HISS predicts that O vacancy with added N near the amorphous SiO2/amorphous InGaZnO4 interface (model 2) (6.6 Å into the amorphous InGaZnO4 from interface 1) (remark: one site in one model; a nearby site is lower; a lower state of another sort isn't counted; a lower structure may be missing; includes a wider rearrangement of the stack; not checked against measurements) has a binding energy of N relative to a free N atom (positive if bound), charge state +2 before and after binding of 3.93 eV.